According to r2SCAN, NbCuS$_{2}$ (P6$_{3}$/mmc, hexagonal) has an electron effective mass of 0.34 electron masses.
According to r2SCAN, LaSrNaH$_{6}$ (P3, trigonal) has a mean Bader charge (Na) of 0.85 e, a mean Bader charge (Sr) of 1.49 e, a mean Bader charge (La) of 1.85 e and a mean Bader charge (H) of -0.70 e.
At the r2SCAN level, stannite Cu2MnSnS4 (I-42m) shows a gap slope with pressure of 27.3 meV/GPa, a theoretical gap slope with log volume of -1.98 eV, a theoretical least direct gap slope with log volume of -1.98 eV, a log moment slope with log volume of 0.09 and a hydrostatic bulk modulus of 72.5 GPa.
At the r²SCAN+rVV10 level, HfSr$_{2}$Te$_{4}$ (Pbam, orthorhombic) shows a quadrupole coupling size (Hf) of 1316 MHz and a highest NQR line (Hf) of 282 MHz.
At the r2SCAN level, ReWV$_{6}$ (P4/mmm, tetragonal) shows an electrons per atom (filled shells, V 3d) of 4.0, a band centre from the Fermi level (filled shells, V 3d) of -1.50 eV, an electrons per atom (filled shells, W 5d) of 5.1, a band centre from the Fermi level (filled shells, W 5d) of -2.19 eV, an electrons per atom (filled shells, Re 5d) of 6.1 and a band centre from the Fermi level (filled shells, Re 5d) of -2.62 eV.
At the r2SCAN level, Fe4Pd15Bi (P4/mmm) shows a sizes of spin moments (with spin-orbit coupling, Fe) of 3.59 μB and a net spin moment (with spin-orbit coupling) of 18.06 μB per formula unit.
According to HSE06, C$_{3}$H$_{5}$N$_{9}$O$_{4}$ (P2$_{1}$/m, monoclinic) has a theoretical band gap of 2.58 eV.
According to r2SCAN, Ni$_{2}$CoLa (R3m, rhombohedral) has a formation energy of -0.11 eV per atom.
According to r2SCAN, Mn$_{4}$Sb$_{3}$ (C2/m, monoclinic) has a mean Bader charge (Mn) of 0.61 e and a mean Bader charge (Sb) of -0.81 e.
According to r2SCAN, Cu$_{6}$Pt$_{5}$Pd (P2/m, monoclinic) has a states at the Fermi level per eV per atom of its element (Pd 4d) of 0.59, a states at the Fermi level per eV per atom of its element (Pt 5d) of 0.82 and a states at the Fermi level per eV per atom of its element (Cu 3d) of 0.40.
According to r²SCAN+rVV10, SnTl$_{2}$I$_{4}$ (Cmmm, orthorhombic) has an electron density of states mass of 0.92 m_e, an effective density of conduction states at 300 K of 2.2e+19 per cm³, a distance to the next conduction band of 0.27 eV, a hole mass of 0.43 m_e, a hole density of states mass of 0.42 m_e and an effective density of valence states at 300 K of 6.8e+18 per cm³.
At the r²SCAN+rVV10 shifted to the HSE06 gap level, AgBCl4 (P-42c) shows a refractive index at long wavelengths of 1.71, an electronic permittivity of 2.92, a refractive index at 589 nm of 1.73, a birefringence at long wavelengths of 0.007, a birefringence at 589 nm of 0.009 and a Abbe number of 44.